Calculated properties

Crystal; Case; Theory; Result
wurtzite Al0.667Gd0.333N, 180° domain wall, (10-10) wall plane; IDB* zigzag wall, one random alloy configuration, 216-site supercell; r2SCAN+rVV10; "d_mean(Al) inside a domain 1.934 angstrom; d_mean(Gd) inside a domain 2.298 angstrom; lav(Al), domain wall 1.925 angstrom; lav(Gd), domain wall 2.277 angstrom"
wurtzite Al0.833Sc0.167N, 180° domain wall, (11-20) wall plane; armchair-type inversion domain boundary, one disorder realization with 240 sites; r2SCAN+rVV10; "d_mean(Al) inside a domain 1.901 angstrom; d_mean(Sc) inside a domain 2.059 angstrom; lav(Al), domain wall 1.895 angstrom; lav(Sc), domain wall 2.052 angstrom"